Computed values

NaMgMnCl6 (space group C2/c) was studied in r²SCAN+U, where its energy above the ground-state hull equals 6 meV per atom and its volumetric mass density equals 2.46 g cm⁻³. La3MnCo8 (space group R3m) was studied in DFT (r2SCAN), where its volume per atom equals 15.9 A^3/atom.